DFT results

ZnCdS2 (space group P-4m2, No. 115) | LDA | calculated band gap 1.36 eV
MgCdTe2 (space group P3m1, No. 156), Bi_Mg center, substitution level 1/9 | HSEsol (remark: doubtful) | M_tot per cell 0.999 μB
Cd6Mg5HgS6Te6 (space group P31m) | PBEsol | electron effective mass 0.14 m0
(010) CrWB2 surface (space group Amm2, No. 38), 6.1 Å thin film | PBE (remark: doubtful) | γ_surf 3.88 J/m^2